| crystal | space group | system | theory | theoretical band gap [eV] |
|---|---|---|---|---|
| ZnCd₄S₄Se | R3m | (112̄0) surface plane, 4.1 Å thick film | HSE | 3.10 |
| Cd₄SSe₃ | Amm2 | - | r²SCAN | 1.07 |
| Ag₄Pd₃ | Immm | - | HSEsol | 0.00 |
| Rb3AuSn4 | Pmmn | (100) surface, 10.6 Å film | MGGAC | 0.28 |